First-principles data

| crystal | symmetry | functional | hull distance [meV atom⁻¹] | cohesive energy of the solid [eV/atom] | theoretical density [g/cm^3] |
|---|---|---|---|---|---|
| SrCu<sub>2</sub>O<sub>3</sub> | Cmmm, orthorhombic | r²SCAN | 8 | 4.56 | 5.51 |